Computed values

When InAs:Si (F-43m, N_Si = 2.8×10²⁰ cm⁻³, 1.56% of In sites) (neutral dopants in a periodic supercell, lattice constants fixed at the undoped r2SCAN+rVV10 values, without SOC) is calculated with r²SCAN (remark: not checked against measurements; the sampled k-points may miss some valleys), the EF − EC (undoped host with the same number of electrons in jellium) is 1.201 eV.

When ZnO:Al (P63mc, [Al] = 2.6×10²¹ cm⁻³, 6.25% of Zn sites) (periodically doped with neutral impurities, r2SCAN cell parameters from before doping, excluding SOC) is calculated with LAK on r²SCAN geometries (remark: not checked against measurements), the EF − EC (undoped host with the same number of electrons in jellium) is 1.746 eV.

We ran TASK on r²SCAN geometries on Si₃Ge (P-4m2) doped with phosphorus to 1.5×10²¹ atoms/cm³ (occupying 4.17% of the Si sites) (ordered alloy, periodic array of neutral dopants, site beside 4 Si, at the undoped r2SCAN lattice, site symmetry -42m, no spin-orbit coupling) (remark: not checked against measurements; another form is close in energy, and other methods may prefer it; the sampled k-points may miss some valleys) and found that its Fermi level position above the CBM is 0.590 eV.

We ran HSE06 on r²SCAN geometries on InGaZnO₄ (R3m) containing 3.1×10²¹ cm⁻³ of Y_Zn defects (25% of Zn sites) (crystalline, separate Ga and Zn layers, periodic dopants (q = 0), undoped r2SCAN cell, w/o SOC) (remark: not checked against measurements) and found that its Fermi level position above the CBM is 2.054 eV.